Calculated properties

PBEsol ΔSCF on r²SCAN+rVV10 geometries predicts that a surface W atom (bonded to 10 W, and to Mo of the adsorbate; level with the adsorbate-free surface's top heavy atom; one of 2 alike) beside the adsorbed product of the step MoCl3* → MoCl2* + Cl* (earlier: MoCl5 dissociates at its bond to Cl, then the fragment gives Cl to the face) on bare W(110) (coverage 0.88 per nm²) (remark: its lab check passed, but had no case like this; one Cl had left the Mo atom beforehand, which the equation doesn't show; the product may have lower forms) has a W 4f7/2 binding energy (referenced to the Fermi level, calibrated to one measured line) of 31.05 eV and a W 4f7/2 core-level shift with respect to the substrate line of -0.34 eV.